Simulation summary

compound; space group; system; theory; result
V2RhC; R3m; -; r2SCAN+SOC; volume 11.4 Å³/atom
Cd2S2Te3Zn3; R3m, no. 160; P = 0.5 GPa; r2SCAN meta-GGA; calculated Eg 0.51 eV
HfSi2GeO8; Cmm2; -; r2SCAN meta-GGA; longest Si bond length in the first coordination shell 1.907 Å
LiO4PZn; I-4, no. 82; -; r2SCAN meta-GGA; lowest Γ-point phonon frequency excluding acoustic modes (imaginary reported as negative) 172.7 cm-1